Mg2AgGeTe4 in I-42m, no. 121, Ge-site Sb, on 1 of 5 sublattice sites; PBEsol; density of states within about 0.4 eV of the Fermi energy 0.263 states/eV per atom
Ni-Au-In-Bi compound Ni6AuIn4Bi in P-6m2, no. 187, In-site Cd (site 2 of 3), on 1 of 12 sublattice sites; BEEF-vdW; density of states within about 0.4 eV of the Fermi energy 0.650 states/eV per atom
Ta2B in I4/mcm; LDA; density of states within about 0.4 eV of the Fermi energy 0.449 states/eV per atom
NbSe2 in P63/mmc, As substituting for Nb (site 1 of 2), 1 in 12; PBEsol; density of states within about 0.4 eV of the Fermi energy 0.615 states/eV per atom
TiPt3Se8 in P-3m1, neutral Ti-on-Pt antisite (site 1 of 2), 36-atom cell; r2SCAN (remark: doubtful: the average over energy may be far from the value at the Fermi level itself, and can even change the other way); density of states within about 0.4 eV of the Fermi energy 0.297 states/eV per atom
Nb3Mo2Ru in Cmmm; GAM; density of states within about 0.4 eV of the Fermi energy 0.584 states/eV per atom
zirconium vanadium silicide (Zr2VSi2) in P4/mbm, no. 127; r2SCAN-L; density of states within about 0.4 eV of the Fermi energy 0.677 states/eV per atom
Rh-Ag-Au-Zn compound Rh2Ag3AuZn6 in I4mm, no. 107; HSE03; density of states within about 0.4 eV of the Fermi energy 0.215 states/eV per atom; mixing enthalpy with respect to P4/mmm RhAu2Zn3 and P4/mmm RhAg2Zn3 -6.819 meV/atom
D019 MoCo3, Mo-site Ir, on 1 of 6 sublattice sites; PBEsol; density of states within about 0.4 eV of the Fermi energy 1.076 states/eV per atom; spin polarization near EF 3.35 %; total spin moment ms of the cell 7.323 Bohr magnetons; maximum local spin moment 0.513 Bohr magnetons
La-Sc-Ga compound LaScGa2 in P4/mmm, no. 123, neutral La on the Ga site, 32-atom supercell; PBEsol; density of states within about 0.4 eV of the Fermi energy 0.718 states/eV per atom
Pd-Au-Sn compound Pd2AuSn4 in R-3m, no. 166, neutral Au on the Pd site, 28-atom supercell; HISS; density of states within about 0.4 eV of the Fermi energy 0.296 states/eV per atom
β1-Cu3Al in Fm-3m, no. 225, Cu-site Zn (next to 8 Cu), 4.17% Zn doping; PBEsol; density of states within about 0.4 eV of the Fermi energy 0.273 states/eV per atom
niobium indium gallium carbide (Nb4InGaC2) in P-6m2, no. 187, neutral Ar in an interstitial position, 32-atom supercell; r2SCAN; density of states within about 0.4 eV of the Fermi energy 0.396 states/eV per atom
vanadium niobium tantalum carbide (V2Nb3Ta2C7) in R3m, no. 160, C-site N (site 5 of 7), 4.76% N doping; rev-vdW-DF2; density of states within about 0.4 eV of the Fermi energy 0.436 states/eV per atom
ordered W0.375Mo0.625 in P4mm, no. 99, neutral W on the Mo site (site 1 of 4), 32-atom supercell; r2SCAN; density of states within about 0.4 eV of the Fermi energy 0.540 states/eV per atom
tantalum tungsten molybdenum nitride (TaWMo2N4) in C2, no. 5, neutral N interstitial, 24-atom supercell; r2SCAN; density of states within about 0.4 eV of the Fermi energy 0.378 states/eV per atom
rhodium copper boride (Rh4Cu2B3) in Amm2, no. 38, neutral B on the Rh site (site 3 of 4), 36-atom supercell; r2SCAN; density of states within about 0.4 eV of the Fermi energy 0.303 states/eV per atom
YAuSi in P31m, neutral Y vacancy, 27-atom cell; HSE12s; density of states within about 0.4 eV of the Fermi energy 0.283 states/eV per atom
Ba3Ga2Si2 in Immm; r2SCAN; density of states within about 0.4 eV of the Fermi energy 0.403 states/eV per atom
magnesium cobalt germanide (MgCo4Ge6) in I-42m, no. 121; HSE06; density of states within about 0.4 eV of the Fermi energy 0.200 states/eV per atom
zirconium aluminum antimonide (Zr5AlSb3) in P63/mcm, no. 193, neutral Sb on the Al site, 36-atom supercell; r2SCAN; density of states within about 0.4 eV of the Fermi energy 0.442 states/eV per atom
ordered Sr0.5Ca0.5Si2 in P-3m1, no. 164, Ca-site Na, on 1 of 4 sublattice sites; PBEsol; density of states within about 0.4 eV of the Fermi energy 0.223 states/eV per atom
Sb2AsS2 in C2/m, no. 12, As-site Co, on 1 of 6 sublattice sites; rVV10; density of states within about 0.4 eV of the Fermi energy 0.157 states/eV per atom
Y3IrRhPtZn3 in P3, no. 143, Rh-site Co, on 1 of 6 sublattice sites; PBEsol; density of states within about 0.4 eV of the Fermi energy 0.556 states/eV per atom